DFT results

* Zr₂GeSb₃ in P4̄m2, No. 115: a learned potential, which relaxed it where DFT didn't MLIP-relaxed volume 22.08 Å³/atom, formation energy of the structure optimised solely with a machine-learnt potential -0.684 eV/atom, ML-predicted energy above hull at the ML-relaxed geometry -2 meV per atom